Computed values

Sc₂O₂Se in P3̄m1, uniaxial strain ∥ [0001]: -1%; SevenNet-l3i5 (machine-learned potential); lowest Γ-point phonon frequency excluding acoustic modes (imaginary reported as negative) 117.8 cm^-1
β-gallia, uniaxial strain ∥ [010]: -2%; GW (G₀W₀@r2SCAN); theoretical minimum direct energy gap 4.703 eV [measured: unstrained Ga2O3 (β, C2/m): smallest direct gap = 4.9 eV (ARPES)]
Ga₄B₂As₃Sb₃ in P3m1, +1% (0001) biaxial strain; N12; total energy per atom referenced to zero strain 1.780 meV/atom; average in-plane stress (σxx + σyy)/2 (tensile > 0) 1.320 GPa
RbMg₄Sb₃ in P4/mmm, at 2 GPa; LC-ωPBE+SOC; theoretical band gap Eg 4.83 eV
Sr2PtAl in R3m; HISS+SOC; mean atomic volume 34.2 Å³ per atom
Cs₂LiCdF₆ in I4/mmm; SevenNet-0 (machine-learned potential); VRH shear modulus G 6.58 GPa; isotropic Young's modulus in the Voigt–Reuss–Hill (VRH) scheme 18.33 GPa; Poisson's ratio from the Hill-averaged bulk and shear moduli 0.393; polycrystalline longitudinal sound velocity 2.819 km/s; transverse elastic wave velocity in the polycrystal 1.185 km/s; ΘD (elastic) 153.1 K
BeCu₂Cl₄ in I4̄2m, at 8 GPa; HSE06; mean atomic volume 17.3 Å³ per atom
ScAl₂N₃ in I4̄m2, uniaxial strain ∥ [001]: +1%; SevenNet-0 (machine-learned potential); total energy per atom referenced to zero strain 0.418 meV/atom; σ_uniaxial (tensile > 0) 1.160 GPa